Simulation summary

## tetragonal Ta2AsPO10 (P-4m2, no. 115)
DFT-HSE06 results
remark: doubtful: it includes the strain energy of another functional's geometry
ΔE_mix vs. P4/nmm TaPO5 and P4/nmm TaAsO5: 13.43 meV atom⁻¹